Simulation summary

According to r2SCAN+rVV10, KU2Se6 (Immm) has a real part of the dielectric function at 633 nm of 3.6 and an imaginary part of the dielectric function at 633 nm of 4.5.
According to r2SCAN+U, RbV₂MoO₈ (P1̄) has a 2p orbital population per O atom (occupied states) of 4.8 and an occupied O 2p band centre relative to the VBM of -3.38 eV.
According to DFT-r2SCAN, MnFePtGa (Imm2) has a mean atomic volume of 13.9 Å³ per atom.
At the DFT-r2SCAN level, SrAgAl2 (R3m) shows a lightness (L*) of 72, a CIELAB a* (+ red, − green) of 1, a CIE b* of -5 and a C* (CIELAB color) of 5.